Simulation summary

## melt-quenched amorphous InGaZnO4 (quench rate 270 K/ps), O atom (neighbours Zn at 1.84 Å (which has 3 O), Zn at 1.94 Å (5 O), In at 2.03 Å (6 O)), defect-free, quenched sample 3, 1 eV broadening, energy scale calibrated to ZnO's measured peak
r2SCAN with half a core hole results
remark: not checked against measurements; a learned potential made the glass
O K-edge XAS peak cross-section (1st of 3 peaks): 0.95 Mb
σ_abs at O K-edge peak 2 of 3: 0.78 Mb
O K-edge XAS peak height (absolute cross section, 3rd of 3 peaks): 0.97 Mb